Simulation summary

At the HSE06 on r²SCAN geometries level, an amorphous mixed oxide of indium, gallium and zinc in the atomic proportions 3:1:1 (defect-free) (remark: such values missed their lab check; a learned potential made the glass) shows a mean size of the quadrupole coupling C_Q of ⁶⁷Zn (highest of 4 quenched samples) of 25.8 MHz, a scatter (1σ) of the mean size of the quadrupole coupling C_Q of ⁶⁷Zn (over 4 quenched samples) of 2.8 MHz, a mean size of the quadrupole coupling C_Q of ⁷¹Ga (mean over 4 quenched samples) of 18.0 MHz, a mean size of the quadrupole coupling C_Q of ⁷¹Ga (lowest of 4 quenched samples) of 16.3 MHz, a mean size of the quadrupole coupling C_Q of ⁷¹Ga (highest of 4 quenched samples) of 20.7 MHz and a scatter (1σ) of the mean size of the quadrupole coupling C_Q of ⁷¹Ga (over 4 quenched samples) of 1.9 MHz. According to HSE06 on r²SCAN geometries, the 6 Zn atoms in amorphous In-Ga-Zn oxide (In:Ga:Zn = 10:1:1) (defect-free, quenched sample 4) (remark: such values missed their lab check; a learned potential made the glass) has a mean size of the quadrupole coupling C_Q of ⁶⁷Zn (over all) of 20.1 MHz and a mean size of the quadrupole coupling C_Q of ⁶⁷Zn (over the 4 bonded to 4 O) of 20.2 MHz. At the HSE06 on r²SCAN geometries level, the 48 Zn atoms in amorphous Ga-Zn mixed oxide with a molar Ga-to-Zn ratio of 1:2 (defect-free, quenched sample 2) (remark: such values missed their lab check; a learned potential made the glass) shows a mean size of the quadrupole coupling C_Q of ⁶⁷Zn (over all) of 22.4 MHz, a mean size of the quadrupole coupling C_Q of ⁶⁷Zn (over the 43 bonded to 4 O) of 22.4 MHz and a mean size of the quadrupole coupling C_Q of ⁶⁷Zn (over the 5 bonded to 5 O) of 22.0 MHz. According to r²SCAN with semicore states, the 24 Zn atoms in amorphous InGaZnO4 (cooled at 270 K/ps) (defect-free, quenched sample 4) (remark: such values missed their lab check; a learned potential made the glass) has a mean size of the quadrupole coupling C_Q of ⁶⁷Zn (over all) of 25.7 MHz, a mean size of the quadrupole coupling C_Q of ⁶⁷Zn (over the 17 bonded to 4 O) of 25.4 MHz and a mean size of the quadrupole coupling C_Q of ⁶⁷Zn (over the 5 bonded to 5 O) of 24.1 MHz. According to HSE06 on r²SCAN geometries, the 36 Zn atoms in amorphous mixed oxide of indium, gallium and zinc in the atomic proportions 1:1:2 (defect-free, quenched sample 3) (remark: such values missed their lab check; a learned potential made the glass) has a mean size of the quadrupole coupling C_Q of ⁶⁷Zn (over all) of 20.7 MHz, a mean size of the quadrupole coupling C_Q of ⁶⁷Zn (over the 28 bonded to 4 O) of 21.1 MHz and a mean size of the quadrupole coupling C_Q of ⁶⁷Zn (over the 7 bonded to 5 O) of 20.7 MHz. At the DFT-r2SCAN level, the 24 Zn atoms in amorphous mixed oxide of indium, gallium and zinc in the atomic proportions 1:3:2 (defect-free, quenched sample 4) (remark: such values missed their lab check; a learned potential made the glass) shows a mean size of the quadrupole coupling C_Q of ⁶⁷Zn (over all) of 20.0 MHz, a mean size of the quadrupole coupling C_Q of ⁶⁷Zn (over the 20 bonded to 4 O) of 20.3 MHz and a mean size of the quadrupole coupling C_Q of ⁶⁷Zn (over the 4 bonded to 5 O) of 18.4 MHz. According to r²SCAN with semicore states, the 18 Zn atoms in amorphous mixed oxide of indium, gallium and zinc in the atomic proportions 2:1:1 (defect-free, quenched sample 2) (remark: such values missed their lab check; a learned potential made the glass) has a mean size of the quadrupole coupling C_Q of ⁶⁷Zn (over all) of 25.1 MHz and a mean size of the quadrupole coupling C_Q of ⁶⁷Zn (over the 13 bonded to 4 O) of 23.9 MHz. According to LAK on r²SCAN geometries, the 24 Zn atoms in amorphous In-Ga-Zn oxide (In:Ga:Zn = 5:1:3) (defect-free, quenched sample 2) (remark: such values missed their lab check; a learned potential made the glass) has a mean size of the quadrupole coupling C_Q of ⁶⁷Zn (over all) of 21.6 MHz, a mean size of the quadrupole coupling C_Q of ⁶⁷Zn (over the 17 bonded to 4 O) of 24.3 MHz and a mean size of the quadrupole coupling C_Q of ⁶⁷Zn (over the 7 bonded to 5 O) of 15.2 MHz. At the DFT-r2SCAN level, the 24 Zn atoms in amorphous mixed oxide of indium, gallium and zinc in the atomic proportions 3:1:2 (defect-free, quenched sample 7) (remark: such values missed their lab check; a learned potential made the glass) shows a mean size of the quadrupole coupling C_Q of ⁶⁷Zn (over all) of 20.8 MHz, a mean size of the quadrupole coupling C_Q of ⁶⁷Zn (over the 18 bonded to 4 O) of 19.9 MHz and a mean size of the quadrupole coupling C_Q of ⁶⁷Zn (over the 5 bonded to 5 O) of 18.9 MHz. At the HSE06 on r²SCAN geometries level, the 48 Zn atoms in amorphous mixed oxide of indium, gallium and zinc in the atomic proportions 1:1:4 (defect-free, quenched sample 3) (remark: such values missed their lab check; a learned potential made the glass) shows a mean size of the quadrupole coupling C_Q of ⁶⁷Zn (over all) of 18.8 MHz, a mean size of the quadrupole coupling C_Q of ⁶⁷Zn (over the 40 bonded to 4 O) of 19.1 MHz and a mean size of the quadrupole coupling C_Q of ⁶⁷Zn (over the 7 bonded to 5 O) of 17.8 MHz.